Computed values

formula; symmetry; theory; bulk modulus B [GPa]
rhombohedral CoNiO6Ti2; #146; rigid-ion Morse (force field); 166